Q: What does PET-OMat-S (machine-learned potential) give for orthorhombic In₂Au₄SbBi (space group Fmmm) (remark: doubtful: it relaxed to a cell whose proportions differ from the given one's by over 8%)?
A: The atomic volume is 24.5 Å^3/atom.